We ran DFT (r2SCAN) on Ba5Ge3 (No. 130) and found that its shear elastic modulus is 14.7 GPa, its elastic modulus is 37.0 GPa, its ν is 0.26, its density is 4.91 g cm⁻³, its bulk modulus (K) is 25.4 GPa and its elastic anisotropy (universal index) is 0.17.